DFT-LDA gives Ni4GeSi (Pmc21) an average DOS within approximately ±0.4 eV of the Fermi level of 0.431 states/eV per atom.
GGA-PBE predicts that Re3O4 (R-3m) (at 6 GPa) has an average DOS within approximately ±0.4 eV of the Fermi level of 0.435 states/eV per atom.
GGA-PBEsol gives Cu2Cd (P63/mmc) (+2% uniaxial strain along [11-20]) an average DOS within approximately ±0.4 eV of the Fermi level of 0.355 states/eV per atom, a strain energy E_s of 1.758 meV atom⁻¹ and a σ_uniaxial (tensile > 0) of 2.128 GPa.
r²SCAN gives CuFe2Co2Ni7 (P-4m2) (+3.38% shear strain between [110] and [001]) an average DOS within approximately ±0.4 eV of the Fermi level of 0.765 states/eV per atom, a spin polarization P close to the Fermi level of -64.03 % and a maximum spin magnetic moment on a single atom of 3.009 Bohr magnetons.
r²SCAN gives W2Ta2Se3Te5 (P3m1) (remark: doubtful) an average DOS within approximately ±0.4 eV of the Fermi level of 0.402 states/eV per atom.
LAK predicts that YB4 (P4/mbm) has an average DOS within approximately ±0.4 eV of the Fermi level of 0.103 states/eV per atom.
DFT-LDA gives Hf5ZrN6 (P2/m) (+0.5% uniaxial strain along [010]) an average DOS within approximately ±0.4 eV of the Fermi level of 0.294 states/eV per atom.
GGA-PBEsol gives HfMn5O6 (P-6) (remark: not the ground state) an average DOS within approximately ±0.4 eV of the Fermi level of 0.665 states/eV per atom, a spin polarization P close to the Fermi level of 23.38 % and a maximum spin magnetic moment on a single atom of 4.171 Bohr magnetons.
GGA-PBE gives Pb6C5Ge (Cm) an average DOS within approximately ±0.4 eV of the Fermi level of 0.140 states/eV per atom.
PW91+SOC predicts that Hf5SnN6 (C2/m) has an average DOS within approximately ±0.4 eV of the Fermi level of 0.291 states/eV per atom.
DFT-LDA gives Zr4GeSb7 (Pm) an average DOS within approximately ±0.4 eV of the Fermi level of 0.305 states/eV per atom.
r²SCAN+rVV10 gives TaNb2N3 (C2/m) (at 7.5 GPa) an average DOS within approximately ±0.4 eV of the Fermi level of 0.378 states/eV per atom.